DFT results

| Formula | Symmetry | System | Method | Mean NN distance [angstrom] | Height difference between the highest and lowest nuclei in the film [angstrom] | Shortest interatomic contact [angstrom] |
|---|---|---|---|---|---|---|
| ordered PbS0.5Se0.5 | No. 166 | (11-20)-oriented surface, 6.4 Å film | PBEsol | 2.889 | 4.192 | 2.854 |